crystal  system  theory  remark  ⁹¹Zr anisotropic hyperfine coupling constant b (A∥ = a + 2b) [MHz]
m-zirconia  yttrium-on-zirconium substitution next to a hydrogen interstitial defect (Y_Zr–H_i), charge -1, spin 1/2, about C1 symmetry, nucleus: Zr with 7 O at 2.14 to 2.26 Å and 1 H at 2.35 Å, with the most spin  r²SCAN on HSE06 geometries  hardly checked against measurements for such a metal; this charge is never the stable one; the orbital term is left out, and may be large; the isotropic part lacks core polarization; in a test radical the isotropic part was over 25% off the all-electron value  -8.78